Calculated properties

tetragonal Zr₂NiPdAu₂In₂ (space group P4̄m2, #115) by r2SCAN -> ε′(633 nm) 3.1, imaginary dielectric function ε2(633 nm) 14
orthorhombic TiRuSi (space group Pnma, #62) by r2SCAN -> ε′(633 nm) 10, imaginary dielectric function ε2(633 nm) 27
Ni3Bi2 (space group P-3m1) by r²SCAN+rVV10 -> ε′(633 nm) -3.9, imaginary dielectric function ε2(633 nm) 16
monoclinic Rh₅Sn (space group C2/m, #12) by r2SCAN -> ε′(633 nm) -20, imaginary dielectric function ε2(633 nm) 28